At the r2SCAN meta-GGA level, Eu$_3$B$_2$O$_6$ (space group C2/c) shows a mean phonon frequency (Eu) of 109 cm-1, a mean phonon frequency (B) of 876 cm-1 and a mean phonon frequency (O) of 447 cm-1.
According to r2SCAN meta-GGA, Rh$_3$La (space group R$\bar{3}$m) has a mean phonon frequency (La) of 96 cm-1 and a mean phonon frequency (Rh) of 139 cm-1.
At the r2SCAN meta-GGA level, Mg$_2$TeO$_5$ (space group C2/c) shows a mean phonon frequency (Mg) of 322 cm-1, a mean phonon frequency (Te) of 261 cm-1 and a mean phonon frequency (O) of 477 cm-1.
According to r2SCAN meta-GGA, W$_3$Dy$_2$O$_{12}$ (space group C2/c) has a mean phonon frequency (Dy) of 133 cm-1, a mean phonon frequency (W) of 197 cm-1 and a mean phonon frequency (O) of 472 cm-1.
According to r²SCAN+rVV10, Sr$_2$SiSe$_2$S$_2$ (space group P2$_1$/m) has a mean phonon frequency (Sr) of 103 cm-1, a mean phonon frequency (Si) of 389 cm-1, a mean phonon frequency (Se) of 122 cm-1 and a mean phonon frequency (S) of 246 cm-1.
At the r²SCAN+rVV10 level, AlAgTe$_2$ (space group I$\bar{4}$2d) shows a mean phonon frequency (Ag) of 79 cm-1, a mean phonon frequency (Al) of 280 cm-1 and a mean phonon frequency (Te) of 110 cm-1.
At the r²SCAN+rVV10 level, C$_{20}$H$_{12}$MnN$_2$O$_4$ (space group C2/c) shows a mean phonon frequency (N) of 726 cm-1, a mean phonon frequency (H) of 1659 cm-1, a mean phonon frequency (Mn) of 185 cm-1, a mean phonon frequency (C) of 877 cm-1 and a mean phonon frequency (O) of 485 cm-1.
According to r2SCAN meta-GGA, RhSrNaH$_6$ (space group F$\bar{4}$3m) has a mean phonon frequency (Na) of 143 cm-1, a mean phonon frequency (Sr) of 123 cm-1, a mean phonon frequency (Rh) of 167 cm-1 and a mean phonon frequency (H) of 1086 cm-1.
According to r2SCAN meta-GGA, RuNiSe$_4$ (space group P2$_1$/c) has a mean phonon frequency (Ni) of 161 cm-1, a mean phonon frequency (Ru) of 199 cm-1 and a mean phonon frequency (Se) of 184 cm-1.
At the r2SCAN meta-GGA level, RuCs$_2$O$_4$ (space group Pnma) shows a mean phonon frequency (Cs) of 59 cm-1, a mean phonon frequency (Ru) of 220 cm-1 and a mean phonon frequency (O) of 353 cm-1.
According to r2SCAN meta-GGA, RuRhBaO$_6$ (space group P312) has a mean phonon frequency of 350 cm-1, a Debye temperature of the mean phonon frequency of 671 K, a widest phonon gap of 68 cm-1, a zero point energy of 65.0 meV/atom and an isochoric specific heat at 298 K of 0.393 J/(g K).
According to r2SCAN meta-GGA, Ru$_7$Ba$_2$O$_{18}$ (space group P$\bar{1}$) has a mean phonon frequency of 366 cm-1, a Debye temperature of the mean phonon frequency of 703 K, a widest phonon gap of 44 cm-1, a zero point energy of 68.1 meV/atom and an isochoric specific heat at 298 K of 0.401 J/(g K).